Formula	Symmetry	System	Method	Remark	Result
Ru9Ir	P-6m2	Au substituting for Ru (site 3 of 5), 11.1% Au	LDA	doubtful: the average over energy may be far from the value at the Fermi level itself, and can even change the other way	DOS within ~0.4 eV of EF 0.851 states/eV per atom
CaYPt₄In₂(112̄0) surface	P6̄m2	4.5 Å film	HSE06	-	DOS within ~0.2 eV of EF 0.433 states/eV per atom
cubic perovskite thallium manganese trichloride	Pm3̄m	neutral missing Cl atom, 30-atom cell	LDA	doubtful	total spin magnetic moment of the cell 0.071 μB; highest spin magnetic moment among all atomic sites 4.401 μB
Ir₃Al₄	C2/m	-	r2SCAN+rVV10	-	calculated band-gap energy 0.0 eV
Ir₃Zn₇(100) surface	C2/m	13.3 Å film	r²SCAN	-	electron work function 4.8 eV
CZSiS	Pc	substitutional Bi on the Si site, 1 in 4	r2SCAN+D3(BJ)-ATM	-	total spin magnetic moment of the cell 1 μB; highest spin magnetic moment among all atomic sites 0.123 μB
Pb₃SeTe₂(001) surface	Immm	13.4 Å film	r²SCAN	-	avg. NN distance rNN 3.023 Å; film thickness t from the outermost nuclear positions 11.68 Å; minimum nearest-neighbour distance 2.897 Å
hexagonal InGaO₃	P6₃/mmc	substitutional vanadium on the Ga site, 1 in 6	r²SCAN	-	length of lattice vector a 3.327 Å; c 12.07 Å; mean distance between the dopant and its 5 nearest neighbours 1.958 Å; relative change in volume per atom 0.626 %
ordered La₂Br₂.₅Cl₀.₅(010) surface	C2/m	8.0 Å film	r²SCAN	-	surface energy σ 0.5 J m⁻²
TaWN(101̄0) surface	P31m	18.0 Å film	PBEsol	-	DOS within ~0.2 eV of EF 0.567 states/eV per atom
Ta₅Cu(110) surface	C2/m	6.4 Å film	r²SCAN	-	electron work function 4.1 eV
Y6RuSb2	P-62m	(10-10) surface, 7.0 Å film	WC	-	electron work function 2.4 eV
YHfP2	R-3m	(11-20) surface, 5.7 Å film	LDA	-	DOS within ~0.2 eV of EF 0.432 states/eV per atom
HfSeTe	I4̄m2	substitutional Cl on the Se site, 1 in 8	HSE06	-	calculated widest band gap in the vicinity of the Fermi level 0.378 eV; calculated energy gap between occupied and unoccupied states 0.000 eV
BiSbSeTe₂	R3̄m	two-dimensional (2D) nanosheet, 3 layers	MACE-MPA-0+D3(BJ) (machine-learned potential)	-	cleaving energy 0.4 J m⁻²
Y₃Au₂Al₃	P31m	substitutional Pd on the Au site, 1 in 6	r²SCAN	-	energy of substitution -0.1 eV